DFT results

With ωB97M(2)//PBE0-D3(BJ), we obtain for the gas-phase reaction SnCl4 + H2S → SnCl3(SH) + HCl (remark: not checked against measurements; the barrier from the reactants' complex may be much higher) a ΔH^‡ at 298 K for one step, referenced to isolated reactants of 81.5 kJ mol⁻¹. With ωB97M-V//ωB97X-D3(BJ), we obtain for the gas-phase reaction Mo(N(CH3)2)4 + SiH3NHSiH3 → Mo(N(SiH3)2)(N(CH3)2)3 + HN(CH3)2 (second reactant: a molecular model of an imide bridge; surface modeled: silicon nitride) (remark: not checked against measurements) a ΔH‡(298 K) relative to separated reactants on the singlet surface of 38.0 kJ mol⁻¹. Calculations on the gas-phase formation of Cu(SiH<sub>3</sub>) and SiH<sub>3</sub>Cl from CuCl and Si<sub>2</sub>H<sub>6</sub> by silylation with PBE0-D3(BJ)//ωB97X-D3(BJ) (remark: not checked against measurements; the saddle lies below the separated products) yield a ΔH‡(298 K) relative to separated reactants on the singlet surface of -31.5 kJ mol⁻¹. With PBE0-D3(BJ)//ωB97X-D3(BJ), we obtain for the gas-phase reaction Mo(CO)5 + C6H5OH → MoH(OC6H5)(CO)5 (second reactant: a molecular model of a phenolic hydroxyl; surface modeled: an oxidised carbon mask, or a resist) (remark: not checked against measurements) a ΔH‡(298 K) relative to separated reactants on the singlet surface of 89.2 kJ mol⁻¹.